Calculated properties

Compound; System; Method; Remark; Armchair-direction 2D stress (positive in tension) [N/m]; Stress along the zig-zag direction (2D, positive for tension) [N/m]
an SnS-type monolayer of GeS; at +1% biaxial strain, relaxed from a polar start; DFT-LDA; not checked against measurements; 0.56; 0.85
ML GeSe (structure type: SnS); biaxially strained by +4%, initialized in a polar state and then relaxed; DFT-LDA; not checked against measurements; 1.79; 2.74
ML SnSe (structure type: SnS); with +2% strain applied along armchair at constant zigzag lattice parameter, initialized polar and then relaxed; r2SCAN+rVV10; not checked against measurements; 0.33; 0.36
an SnS-type monolayer of SnTe; at +2% strain along the armchair axis with the other axis held, relaxed from a polar start; r²SCAN; not checked against measurements; 0.30; 0.29